Computed values

crystal; symmetry; case; functional; average outward displacement of the defect's nearest neighbors [Å]; largest atomic shift in the host crystal [Å]
GaAlP2; P3m1; neutral P vacancy (site 7 of 8), 48-atom cell; r²SCAN; -0.174; 0.208
Pt₄La₃Ge₂Si₂; Immm, no. 71; neutral V(Pt) defect (4-fold site), supercell of 33 atoms; r²SCAN; 0.028; 0.174
lead tin sulfide (PbSn₃S₄); Pm, no. 6; neutral V(Sn) defect (site 1 of 3), supercell of 32 atoms; r2SCAN+rVV10; 0.097; 0.279
La-Ru-Ni compound La₂Ru₃Ni; R3̄m, no. 166; neutral V(Ni) defect, supercell of 24 atoms; r²SCAN; 0.087; 0.119
BaCu2GeS3Se; P1; neutral Se vacancy, 32-atom cell; r²SCAN; -0.076; 1.025
titanium nitride (Ti₄N); Cmmm, no. 65; neutral V(Ti) defect (15-fold site), supercell of 30 atoms; r²SCAN; 0.069; 0.089
Sc2TiNi9; P4/mmm; neutral Ni-on-Ti antisite, 48-atom cell; r²SCAN; -0.035; 0.044
ordered Mg₂In₂.₅Ga₀.₅; P1̄, no. 2; neutral In(Mg) defect (next to 1 Ga, 8 In and 3 Mg), supercell of 30 atoms; r²SCAN; 0.034; 0.109
Sr4HfCoO8; Cmmm; neutral O vacancy (next to 1 Co), 28-atom cell; r²SCAN; 0.129; 0.258
Ca-Cu-Zn-Al compound Ca₂Cu₄Zn₃Al; P4̄m2, no. 115; neutral V(Zn) defect (5-fold site), supercell of 30 atoms; r²SCAN; -0.143; 0.255
Na4NiTeO6; P-1; neutral Ni vacancy, 48-atom cell; r²SCAN; 0.168; 0.291
Cs2Li2ThSe4; C2/m; neutral Se vacancy (4-fold site), 27-atom cell; r²SCAN; -0.018; 0.112
nickel indium bismuth antimonide (Ni₆In₂BiSb); P6̄m2, no. 187; neutral V(In) defect, supercell of 30 atoms; r²SCAN; 0.080; 0.312
Hf-Pt-Zn compound HfPt₉Zn₂; P4/mmm, no. 123; neutral Hf(Zn) defect, supercell of 24 atoms; r²SCAN; 0.019; 0.070
titanium niobium antimonide (TiNb₂Sb); P4₂/mmc, no. 131; neutral V(Nb) defect, supercell of 32 atoms; r²SCAN; 0.016; 0.094
yttrium scandium indium nitride (YSc₂In₃N₆); P4mm, no. 99; neutral Sc(In) defect (site 1 of 3), supercell of 48 atoms; r²SCAN; -0.038; 0.075
TaVRh6; P4/mmm; neutral V-on-Ta antisite, 32-atom cell; r²SCAN; -0.032; 0.035
zirconium titanium nitride (Zr₂TiN₂); C2/m, no. 12; neutral V(Zr) defect (4-fold site), supercell of 30 atoms; r²SCAN; 0.075; 0.126
Al₅BN₃As₃; P3m1, no. 156; neutral V(N) defect (site 1 of 3), supercell of 48 atoms; r²SCAN; -0.103; 0.608
TaZrSeTe₃; P3m1, no. 156; neutral Te(Ta) defect, supercell of 24 atoms; r2SCAN+D3(BJ); 0.104; 0.288
Ru-Rh compound RuRh₃; I4/mmm, no. 139; neutral Ru(Rh) defect (site 1 of 2), supercell of 32 atoms; r²SCAN; -0.011; 0.011
niobium tungsten molybdenum telluride (NbW₂MoTe₈); P3m1, no. 156; neutral Nb(Te) defect (site 4 of 8), supercell of 36 atoms; r2SCAN+rVV10; -0.287; 0.290
UNi2P2; I4/mmm; neutral Ni vacancy, 25-atom cell; GGA-PBEsol; -0.107; 0.107
Co₇Hf₄Ge₃Si₃; R3m, no. 160; neutral V(Co) defect (6-fold site), supercell of 34 atoms; r²SCAN; 0.024; 0.048